Calculations on a LaZn₃Ge(011) slab [Cmcm, orthorhombic] with DFT (r2SCAN) yield a work function of 3.76 eV.
Calculations on a BaAu₃In₃(120) slab [Pmmn, orthorhombic] with r2SCAN+rVV10 yield a work function of 3.71 eV.
Calculations on a Sc₄AgZn₃(103) slab [P4/mmm, tetragonal] with DFT (r2SCAN) yield a work function of 3.74 eV.
With DFT (r2SCAN), we obtain for a D022 NbPd₃(112) slab [I4/mmm, tetragonal] a work function of 4.83 eV.
With DFT (r2SCAN), we obtain for an Y₅Ni₂Te₂(001) slab [Cmcm, orthorhombic] (no spin) a work function of 3.72 eV.
Calculations on a Ti₂N(100) slab [Fd-3m, cubic] with DFT (r2SCAN) yield a work function of 3.62 eV.
Calculations on a PrNi₂Bi₂(102) slab [P4/nmm, tetragonal] (no spin) with DFT (r2SCAN) yield a work function of 3.64 eV.
With DFT (r2SCAN), we obtain for the (152) surface of LaNi2AsN [Cmcm] (no spin) a work function of 3.42 eV.
With DFT (r2SCAN), we obtain for the (311) surface of Pt2NiGe [Fmmm] (no spin) a work function of 5.06 eV.
Calculations on an UPd₅Al₂(100) slab [I4/mmm, tetragonal] with DFT (r2SCAN) yield a work function of 4.16 eV.
Calculations on a RhCuBe₂(110) slab [P4/mmm, tetragonal] with DFT (r2SCAN) yield a work function of 4.53 eV.
With DFT (r2SCAN), we obtain for the (130) surface of Ta2Si [Fddd] a work function of 4.46 eV.
Calculations on the (21-31) surface of Mg2RuZn3 [R-3m] with DFT (r2SCAN) yield a work function of 3.97 eV.
Calculations on a Pd₂Ag₂Al(001) slab [I4/mmm, tetragonal] with DFT (r2SCAN) yield a work function of 4.11 eV.
With DFT (r2SCAN), we obtain for a SrMg₉Ag₃(041) slab [C2/m, monoclinic] a work function of 3.58 eV.
Calculations on the (130) surface of Y3Ni2Ga9 [Immm] (no spin) with DFT (r2SCAN) yield a work function of 4.11 eV.